An In atom (bonded to 5 O at 2.01 to 2.34 Å) in low-density a-InGaZnO4 (ρ = 4.75 g/cm³) (defect-free quenched configuration #6) was studied in r2SCAN with semicore states (remark: such values missed their lab check, which had only other elements; a learned potential made the glass), where its ¹¹⁵In quadrupole coupling C_Q (eQV_zz/h) equals -234 MHz.